compound & space group & system & theory & remark & result \\
\hline
amorphous In-Ga mixed oxide with a molar In-to-Ga ratio of 3:1 & - & O atom (neighbours Ga at 1.85 Å (which has 4 O), In at 2.12 Å (5 O), In at 2.14 Å (7 O)), pristine, quenched model 5 & r²SCAN ΔSCF & not checked against measurements; a learned potential made the glass & O 1s XPS binding energy shift vs. the mean over O atoms in the defect-free film 0.02 eV \\
HBr on GaAs(110) where each outermost Ga holds one OH and each outermost As holds one H & - & adsorbed without dissociation, 0.74/nm² & rev-vdW-DF2//r²SCAN+rVV10 & not checked against measurements; the surface is metastable, as it has a lower form; at best metastable, as a reacted form is lower in r2SCAN+rVV10 & ΔE_ads (negative means binding) -0.26 eV \\
monoclinic HfO2(001) hydroxylated to 7.6 bridging OH/nm² & - & reaction O-H* + O-GaMe2* → (O)2GaMe* + CH4 (later ligand exchange; following O-H* + GaMe3 → O-GaMe2* + CH4; the grafted Ga is bonded to two O of the surface), in-plane supercell area of 1.06 nm² & rev-vdW-DF2//r²SCAN+rVV10 & not checked against measurements & reaction energy at the most stable site found, to the separated products -0.36 eV \\
SiH2I–I bond-breaking step SiH2I2* → SiH2I* + I* on Si-terminated CoSi2(111) with 1.8 PF3 nm⁻² preadsorbed & - & in-plane cell area 1.12 nm² & RPBE//rev-vdW-DF2 & the reactant is unbound in this method, so this means little & activation energy from the adsorbed reactant 0.64 eV \\
surface reaction TiF4* + SiH3* ⟶ TiF3* + SiH3F* on the Si/Ti-terminated Ti5Si3(0001) slab & - & - & RPBE//rev-vdW-DF2 & this method puts whole depositions too far uphill; the program warned about an electronic state & ΔE of reaction with adsorbates at infinite separation -0.33 eV \\
hydroxylated m-ZrO2(001) surface at a bridging OH coverage of 7.5 nm⁻² & - & band of the antisymmetric Zr-O stretch of OH bonded to two Zr (2 modes per cell) at the reacting site after the step O-H* + MoO2Cl2 → O-MoO2Cl* + HCl, in-plane cell area of 1.1 nm² & r²SCAN+rVV10 & such values missed their lab check in r2SCAN+rVV10; the product may have lower forms; less sure, as it couples to atoms that were held & minimum harmonic wavenumber among the band's modes 518 cm^-1; ω_harm (highest mode of the band) 545 cm^-1 \\
a-SiOCN (11 at.% H, Si40O40N18C10H14 supercell) & - & reaction Si-C + HCl → Si-Cl + H-C of one molecule with one Si-C bond, one low-TS site: 2.03 Å Si–C bond, target Si with 1 O, 1 N and 2 C nearest neighbours, departing C with 4 Si nearest neighbours at angles of 99°, 115° and 116° to the bond & r²SCAN+rVV10 & this method missed its lab check on reaction energies; the glass is a bond-switching model & reaction energy relative to the gas-phase molecule and the pristine glass (negative = exothermic) -0.02 eV \\
w-InN & - & palladium interstitial (Pd_i) & r²SCAN with HSE06 band edges & an unsure finite-size correction; a lower state may be missing; less sure for a partly filled d or f shell; this method missed its lab check & (2+/+) level relative to the valence band maximum 0.45 eV; (2+/+) level's depth below the conduction band minimum 0.23 eV \\
an extra Cl atom in amorphous Ru72B28 & - & mean over cells, no tunneling & RPBE + harmonic transition-state theory on rescaled r²SCAN geometries and vibrations & not checked against measurements; a most stable site has a host atom moved to another place, and a lower one may have been missed; one hop may have a higher saddle; mostly host atoms move at a saddle, so the prefactor is poor; leaves out a cell with no converged saddle; for H in metallic glasses such barriers are mostly above the measured ones; a learned potential made the glass; may be off by several orders of magnitude & lg(D/(m²·s⁻¹)) at 25 °C -47.9; lg(D/(m²·s⁻¹)) at 100 °C -39.7; lg(D/(m²·s⁻¹)) at 400 °C -25.1 \\
GaSb & F-43m & Fe_Ga at the Ga core of the 90° Shockley partial dislocation, Burgers vector 1/6⟨112⟩, line along ⟨110⟩, glide plane (111), core structure: glide set, with the double-period reconstruction, one defect per 17.3 Å of line & r2SCAN & not checked against measurements & equilibrium charge state q at the dislocation core for EF = E_VBM + Eg/2 -1 e; thermodynamically stable defect charge state in bulk, midgap Fermi level -1 e; ε(0/-1) − E_VBM in the bulk 0.12 eV \\
hydroxyl-covered (0001) face of alpha-Al2O3 with 15.3 bridged OH groups/nm² & - & band of the bend of OH bonded to two Al and Ti (the 2nd highest in wavenumber of 4 such; one mode per cell) at the reacting site after the step O-SiMe3* + TiCl4 → O-TiCl3* + SiMe3Cl (earlier: SiMe3(NMe2) binds at O-H and loses NMe2 as HNMe2), in-plane cell area of 1.4 nm² & rev-vdW-DF2 & such values missed their lab check in r2SCAN+rVV10; the product may have lower forms & ω_harm 1084 cm^-1 \\
(101) surface of α-cristobalite SiO2 with 4.9 Q³ silanols/nm² & - & band of the O-C stretch of CH3 bonded to O (mixed with the Hf-O stretch of O bonded to C and Hf; the highest in wavenumber of 3 such; one mode per cell) at the reacting site before the step O-Hf(OMe)3* → O-HfH(OMe)2* + H2C=O (earlier: Hf(OMe)4 monomer binds at O-H and loses OMe as MeOH), in-plane cell area of 1.6 nm² & rev-vdW-DF2 & - & mean length of the bonds involved in the stretch 1.405 Å \\
the aqueous equilibrium [Ce(H2O)8]³⁺ + H2P2O7²⁻ ⇌ [Ce(H2P2O7)(H2O)7]⁺ + H2O & - & ligand, in any protonation state: pyrophosphate & LC-ωPBE-D3(BJ)/SMD//B3LYP-D4 with no outer waters & the same calculation in ωB97M-V/SMD missed its lab check; the method's mean absolute error on like measurements is 10.4 log units & log10 of the association constant at 25 °C 13.7 \\
amorphous In-Zn oxide (In:Zn = 1:3) & - & O atom (bonded to 2 In and 2 Zn; 2.56 Å from the defect) at interstitial H (charge -1; as a hydroxyl; nearest metals Zn at 2.5 Å, Zn at 2.6 Å, Zn at 2.7 Å, Zn at 2.7 Å and In at 2.9 Å) & HSE06 on r²SCAN geometries & such values missed their lab check; a learned potential made the glass; it may ionize in a larger cell; metals trap two of the electrons, and in HSE06 such forms are almost never as stable as charge +1; includes a lasting rearrangement of the glass & ¹⁷O quadrupole coupling C_Q (eQV_zz/h) -3.08 MHz \\
a Si vacancy near the interface of Si3N4 on Si(111) & - & 0.7 Å into the Si from interface 1, at a site bonded to 1 N + 3 Si & TASK & one site in one model; one charge is only metastable; a nearby site is lower; a lower state of another sort isn't counted; the same calculation in HSE06 missed its lab check & -1/-2 CTL with respect to the VBM of Si 1.12 eV \\
Al3Sc & Pm-3m & L1_2 structure, uniaxial tension along [211], all other stress components relaxed & r2SCAN & - & energy relative to the unstrained structure at 15% tensile strain 140.2 meV per atom \\
interstitial Zn near the interface of amorphous HfO2 on amorphous InGaZn4O7 & - & 0.5 Å into the amorphous HfO2 from interface 2, bonded to 5 O at charge +2 & HSE06 & one site in one model & net spin magnetic moment in charge state +2 0.00 Bohr magnetons; shortest bond length of the Zn atom, to O, charge state +2 1.968 Å; Q(Zn) from IAO analysis, charge state +2 1.52 e \\
4H-SiC & P63mc & Sc on Si's site next to interstitial O, in its lowest form at each charge & r2SCAN & not checked against measurements & minimum principal component of the elastic dipole tensor, charge state -1, Fermi level at the valence band maximum (positive for expansion) 14.6 eV; middle eigenvalue of the elastic dipole tensor, charge state -1, EF at the valence band maximum (positive for lattice expansion) 23.2 eV; elastic dipole tensor, max. principal value (q = -1, EF at VBM, > 0 for expansion) 44.0 eV \\
amorphous Ga-Zn mixed oxide with a molar Ga-to-Zn ratio of 5:1 & - & O atom (neighbours Ga at 1.85 Å (which has 4 O), Ga at 1.90 Å (4 O), Ga at 1.94 Å (3 O); 2.88 Å from the defect) at an O vacancy (charge 0; the missing O was bonded to 2 Ga and 1 Zn; nearest metals Ga at 1.6 Å, Ga at 1.7 Å, Zn at 2.6 Å, Ga at 3.0 Å and Ga at 3.3 Å) & r2SCAN & not checked against measurements; a learned potential made the glass; with the core hole its sign may differ & initial-state chemical shift of the O 1s binding energy from its mean in the defect-free film 0.52 eV; initial-state chemical shift of the O 1s XPS binding energy from the same atom's defect-free value -0.37 eV \\
bare Ir(111) & - & band of the antisymmetric C-H stretch of CH2 bonded to C and Zn (mixed with the antisymmetric C-H stretch of CH3 bonded to C; one mode per cell) at the reacting site after the step ZnEt2 → ZnEt* + Et*, 1.0 nm² cell & rev-vdW-DF2 & not checked against measurements; the product may have lower forms & IR intensity per cell from the dynamic dipole normal to the surface 0.2 km/mol \\
otherwise clean Ge(001)-2×1, with one Ga atom as the first atom's partner in its dimer & - & reaction H* + H* → H2(g) (recombinative desorption) at neighbouring atoms of two dimers in one row (Ge-H and Ge-H), 2.56 nm² cell & r²SCAN+rVV10 & this method missed its lab check on barriers & barrier height 1.61 eV; reverse activation energy from the adsorbed products 0.28 eV \\
gas-phase dissociative electron attachment e⁻ + CoH(iPr-amd) → Co(iPr-amd)⁻ + H & - & iPr-amd: N,N'-diisopropylacetamidinato & ωB97M-V//ωB97X-D3(BJ) & not checked against measurements; a ground state's spin is unsure & Eth (thermochemical, 0 K) 2.69 eV \\
the aqueous cleavage of the W-O bond of WO2(OH)-OWO2OH (a cluster model of WO3) by Cl⁻ & - & 3 further explicit waters, etchant at 1 mol/L, an alternative to the lowest path found, a path on which the metal first binds the new group & LC-ωPBE-D3(BJ)/SMD//B3LYP-D4 & this method missed its lab check; the metal has fewer neighbors than in many solids, so may react far more easily than its film; the metal may hold too few waters; ωB97M-V's barriers on metals are below measured ones; forms with a further bridge, which can be much lower, were left out & Gibbs free energy barrier at 25 °C (largest rise from the reactants or any preceding minimum) 47.0 kJ/mol \\
amorphous phase of LaAlO3 & - & reaction Al-O + CH3OH → Al-OCH3 + H-O of one molecule with one Al-O bond, at one 1.78 Å bond picked for a low transition state and for a low product, with the attacked Al bonded to 4 O, and the leaving O to 3 Al and 1 La at angles of 91°, 92° and 175° to the bond & PBE0-D3(BJ) on r²SCAN+rVV10 geometries & the same calculation in r2SCAN+rVV10 missed its lab check on reaction energies; a learned potential made the glass; other bonds change too; the search is unsure in glasses with a metal; the attacked bond doesn't fully break & reaction energy relative to the gas-phase molecule and the pristine glass (negative = exothermic) -0.61 eV \\